Computed values

r2SCAN meta-GGA gives ordered MnSe$_{0.5}$S$_{0.5}$ (P$\bar{6}$m2, no. 187) a net magnetic moment of 0.00 μB per atom.